| Compound | Case | Functional | Remark | log10(R_Co(0001)/R_SiOCH) for uptake at 250 °C | log10(R_Co(0001)/R_SiOCH) for uptake at 350 °C |
|---|---|---|---|---|---|
| clean Co(0001) vs. SiOCH modelled as methylated a-SiO2 with 2.8 Si-CH3/nm² and 1.4 OH/nm² | initial uptake of bis(ethylcyclopentadienyl)ruthenium after the inhibitor ethanol (100 Pa; a full layer wherever it stays), precursor at 10 Pa | transition-state theory on optB88-vdW//r²SCAN+rVV10 (no better than guessing on published processes) | r2SCAN+rVV10 missed its lab check on sticking probabilities; first steps on ideal surfaces, not a film's selectivity; one patch of a glass that a learned potential made; the slab may have a lower form; this approach missed its lab check on selectivity; uptake on Co(0001) is rough; uptake on SiOCH is rough | -8.9 | -8.3 |